With r2SCAN+rVV10, we obtain for the removal of one surface atom as RuF4(g) on initially bare Ru(10-10), after adsorbing 6.5 F per nm² (0.92 nm² cell) (remark: not checked against measurements; an upper bound; its electronic state is in doubt; r2SCAN+rVV10's magnetism here may be an artefact) a removal energy (at the easiest site found, with any ligands taken from the surface) of 7.15 eV.
Calculations on the removal of one surface atom as WO2Cl2(g) on W(110) + 0.5 ML O (2×1, 3-fold hollow) + 3.5 Cl(ads) per nm² (1.13 nm² cell) with r2SCAN+rVV10 (remark: not checked against measurements; an upper bound) yield a removal energy (at the easiest site found, with any ligands taken from the surface) of 8.69 eV.